As dangling bond backed by one As atom, one Ga atom and one In atom near the Al2O3 interface with the As-terminated (001) face of In0.5Ga0.5As, 0.9 Å into the In0.5Ga0.5As from interface 1, the upper As-terminated (001) face of In0.5Ga0.5As against Al2O3 / HSE06 (remark: one site in one model; one charge is only metastable; the carrier is trapped on other atoms nearby; this method failed its lab check on Si and SiC) / position of the vertical +1 → 0 level above the top of the valence band of In0.5Ga0.5As: 0.07 eV / lattice relaxation energy following the vertical +1 → 0 transition: 0.40 eV / ΔQ (+1/0): 5.2 amu^½ Å